{"compound": "4H-CSi", "system": "lanthanum substitutional on carbon (La_C), 4H, La substituting for C(h) in an off-center geometry, charge +2, 1 unpaired electron", "method": "DFT-HSE06", "remark": "from a small supercell, whose images affect the defect strongly", "on-site force constant of La (softest direction) [eV/Å²]": 14.5, "on-site force constant of La (intermediate direction) [eV/Å²]": 16.0, "on-site force constant of La (stiffest direction) [eV/Å²]": 18.7}